{"formula": "Pt8Zr", "sg": "I4/mmm", "xc": "r2SCAN", "formation enthalpy [eV per atom]": -0.5}
{"formula": "Sc2ZrPd", "sg": "P4/mmm, tetragonal", "xc": "MS0", "formation enthalpy [eV per atom]": -0.5}
{"formula": "NbIrCo2", "sg": "Amm2, orthorhombic", "xc": "mBEEF", "remark": "doubtful: it includes the strain energy of another functional's geometry", "formation enthalpy [eV per atom]": -0.3}
{"formula": "MoRuSi", "sg": "Pnma", "xc": "mBEEF", "remark": "doubtful: it includes the strain energy of another functional's geometry", "formation enthalpy [eV per atom]": -0.4}
{"formula": "CuAuSn", "sg": "R-3m, rhombohedral", "xc": "PET-OMat-S (machine-learned potential)", "formation enthalpy [eV per atom]": 0.0}
{"formula": "CaTiAs2O8", "sg": "C2/m, monoclinic", "xc": "MACE-MPA-0 (machine-learned potential)", "formation enthalpy [eV per atom]": -2.2}
{"formula": "NaLa2Se3", "sg": "P-3m1, trigonal", "xc": "HSE06", "remark": "doubtful: it includes the strain energy of another functional's geometry", "formation enthalpy [eV per atom]": -2.0}
{"formula": "CaAlNO", "sg": "Pca21", "xc": "SevenNet-l3i5 (machine-learned potential)", "formation enthalpy [eV per atom]": -2.1}
{"formula": "Zr3Ti3C2N4", "sg": "Pmm2, orthorhombic", "xc": "rVV10", "remark": "doubtful: it includes the strain energy of another functional's geometry", "formation enthalpy [eV per atom]": -1.5}
{"formula": "LaNi9Si2", "sg": "I41/amd, tetragonal", "xc": "PBE", "formation enthalpy [eV per atom]": -0.5}
{"formula": "NbMnNiAl", "sg": "F-43m, cubic", "xc": "RPA@PBEsol", "remark": "doubtful: it includes the strain energy of another functional's geometry", "formation enthalpy [eV per atom]": -0.3}
{"formula": "Au2CuGe4", "sg": "R-3m, rhombohedral", "xc": "PBEsol", "formation enthalpy [eV per atom]": 0.0}
{"formula": "Ga3BN2P2", "sg": "P3m1, trigonal", "xc": "r2SCAN", "formation enthalpy [eV per atom]": -0.3}
{"formula": "TaMo3S7Se", "sg": "P3m1, trigonal", "xc": "rVV10", "formation enthalpy [eV per atom]": -1.0}
{"formula": "AgMnSi", "sg": "P4/nmm, tetragonal", "xc": "SevenNet-0 (machine-learned potential)", "formation enthalpy [eV per atom]": 0.0}
{"formula": "Mg4Zn3O7", "sg": "R-3m", "case": "R-3m order with 43% unlike pairs", "xc": "BLYP", "formation enthalpy [eV per atom]": -2.3}